DFT results

Compound  Symmetry  Case  Theory  Remark  Result
wurtzite aluminium nitride  P63mc  P_{N}, charge +3, spin 1/2, about C1 symmetry, nucleus: N with 4 Al at 1.83 to 1.91 Å, 3.19 Å from the atom with the most spin, mean of 2 alike  PBEsol on HSE06 geometries  a lower, rearranged state exists  isotropic ¹⁴N hyperfine coupling a 6.21 MHz; axial ¹⁴N hyperfine coupling b (A∥ = a + 2b) 4.04 MHz; quadrupole coupling eQVzz/h of ¹⁴N 0.42 MHz; net spin on the atom (in its Voronoi cell) 0.079 electrons
β-trisilicon tetranitride  P63/m  Si_{i}, charge -1, spin 1/2, about Cs symmetry, nucleus: N with 3 Si at 1.74 to 1.76 Å, 2.89 Å from the atom with the most spin  HSE  -  isotropic ¹⁴N hyperfine coupling a -1.11 MHz; axial ¹⁴N hyperfine coupling b (A∥ = a + 2b) -0.17 MHz; quadrupole coupling eQVzz/h of ¹⁴N -2.73 MHz; field-gradient asymmetry η 0.01; net spin on the atom (in its Voronoi cell) -0.003 electrons; net p spin on the atom (in its PAW sphere) -0.003 electrons
wurtzite gallium mononitride  P63mc  As_{Ga}, charge +1, spin 1/2, about C3v symmetry, nucleus: N with 1 As at 1.91 Å and 3 Ga at 1.99 to 2.01 Å, 3.36 Å from the atom with the most spin, mean of 3 alike  PBEsol on HSE06 geometries  this charge is never the stable one  isotropic ¹⁴N hyperfine coupling a 48.3 MHz; axial ¹⁴N hyperfine coupling b (A∥ = a + 2b) 4.83 MHz; quadrupole coupling eQVzz/h of ¹⁴N 1.72 MHz; net spin on the atom (in its Voronoi cell) 0.104 electrons
zinc-blende boron nitride  -  v_{N}-v_{B}, charge +2, spin 1, about C3v symmetry, nucleus: N with 4 B at 1.56 to 1.58 Å, 2.47 Å from the atom with the most spin, mean of 3 alike  DD-PBE0 on HSE06 geometries  -  isotropic ¹⁴N hyperfine coupling a 2.75 MHz; axial ¹⁴N hyperfine coupling b (A∥ = a + 2b) 1.06 MHz; quadrupole coupling eQVzz/h of ¹⁴N 0.16 MHz; net spin on the atom (in its Voronoi cell) 0.032 electrons
sinoite (disilicon dinitride oxide)  -  Cu_{Si}, charge +1, spin 2, about C1 symmetry, nucleus: N with 2 Si at 1.74 to 1.75 Å and 1 Cu at 1.97 Å, 1.97 Å from the atom with the most spin  HSE  -  isotropic ¹⁴N hyperfine coupling a 12.0 MHz; axial ¹⁴N hyperfine coupling b (A∥ = a + 2b) 8.77 MHz; quadrupole coupling eQVzz/h of ¹⁴N 4.45 MHz; field-gradient asymmetry η 0.24; net spin on the atom (in its Voronoi cell) 0.871 electrons; net s spin on the atom (in its PAW sphere) 0.027 electrons
monoclinic hafnium dioxide  -  N_{O}-N_{O}, charge +1, spin 1/2, on the O site with 3 Hf at a mean 2.08 Å and the O site with 3 Hf at a mean 2.08 Å, about C1 symmetry, nucleus: N with 1 N at 1.36 Å and 2 Hf at 2.10 to 2.19 Å, part of the defect and with the most spin  r2SCAN on HSE06 geometries  in a test radical the isotropic part was over 25% off the all-electron value  isotropic ¹⁴N hyperfine coupling a 42.7 MHz; axial ¹⁴N hyperfine coupling b (A∥ = a + 2b) 30.7 MHz